Calculated properties

Calculations on ZnSeBr [P2/m] with r2SCAN+rVV10 yield a 3d-projected electron count per Zn site in the occupied bands of 10, a DOS-weighted average of E − E_VBM over occupied Zn 3d states of -6.60 eV, a 4p-projected electron count per Se site in the occupied bands of 4.6, a DOS-weighted average of E − E_VBM over occupied Se 4p states of -2.76 eV, a 4p-projected electron count per Br site in the occupied bands of 5.6 and a DOS-weighted average of E − E_VBM over occupied Br 4p states of -2.78 eV.
With r2SCAN+rVV10, we obtain for RbNaAg₂Cl₄ [I222] a 4p-projected electron count per Rb site in the occupied bands of 6.0, a DOS-weighted average of E − E_VBM over occupied Rb 4p states of -10.08 eV, a 4d-projected electron count per Ag site in the occupied bands of 9.8, a DOS-weighted average of E − E_VBM over occupied Ag 4d states of -2.95 eV, a 3p-projected electron count per Cl site in the occupied bands of 5.7 and a DOS-weighted average of E − E_VBM over occupied Cl 3p states of -3.04 eV.
Calculations on C12H12ClNO2S3 [P-1] with r2SCAN+rVV10 yield a 2p-projected electron count per C site in the occupied bands of 2.8, a DOS-weighted average of E − E_VBM over occupied C 2p states of -5.39 eV, a 1s-projected electron count per H site in the occupied bands of 0.6, a DOS-weighted average of E − E_VBM over occupied H 1s states of -6.02 eV, a 2p-projected electron count per O site in the occupied bands of 4.7 and a DOS-weighted average of E − E_VBM over occupied O 2p states of -3.43 eV.
With r²SCAN, we obtain for CaLaNi4Si2 [P-6m2] a 5d-projected electron count per La site in the occupied bands of 2.1, a DOS-weighted average of E − EF over occupied La 5d states of -2.48 eV, a 4f-projected electron count per La site in the occupied bands of 0.2, a DOS-weighted average of E − EF over occupied La 4f states of -1.80 eV, a 3d-projected electron count per Ni site in the occupied bands of 8.9 and a DOS-weighted average of E − EF over occupied Ni 3d states of -2.07 eV.